First-principles data

Formula  Symmetry  Functional  Calculated electronic band gap [eV]
Ba<sub>3</sub>Sr<sub>4</sub>O<sub>7</sub>  R-3m, no. 166  HSE06 hybrid DFT  4.0